First-principles data

Compound  Case  Method  Remark  F 1s core ionization energy (relative to the vacuum level of the surface with no adsorbate, calibrated using one experimental peak) [eV]
clean monoclinic HfO₂(1̄11) surface  F atom (bonded to 3 Hf of the surface) of reacted ClF3 (split into ClF (on O) and 2 × F (on Hf)), 0.76 nm⁻² coverage  HSE06 ΔSCF on r2SCAN+rVV10 geometries  its lab check passed, but had no case like this; other products may be lower  690.69
amorphous Al₂O₃ surface at a coverage of 7.2 F atoms per nm²  surface F atom (bonded to 2 Al; 1.5 Å below the adsorbate-free surface's top heavy atom) beside reacted NF3 (split into NO (with O from the slab, with no bond to the surface) and 3 × F (on Al)), 0.90 nm⁻² coverage  r2SCAN ΔSCF on r2SCAN+rVV10 geometries  its lab check passed, but had no case like this; one small patch, and a learned potential made the glass; the surface is metastable, as it has a lower form; other products may be lower  692.22
α-cristobalite SiO2(101) with 2.4 OSiMe3 and 2.4 OH per nm²  F atom (in CHF2; bonded to C; one of 2 alike) of reacted CF2 (turned into CHF2 (with H from the slab, on C)), coverage 0.61 per nm²  r2SCAN ΔSCF on r2SCAN+rVV10 geometries  its lab check passed, but had no case like this; one of several forms of this termination; other products may be lower  692.16
Si(100)-(2×1), with one F on each dimer atom  surface F atom (bonded to Si of the adsorbate; 0.3 Å above the adsorbate-free surface's top heavy atom) beside reacted SiHCl3 (split into Cl2FHSi (with F from the slab, with no bond to the surface) and Cl (on Si)), coverage 0.85 per nm²  PBEsol ΔSCF on r2SCAN+rVV10 geometries  its lab check passed, but had no case like this; other products may be lower  692.15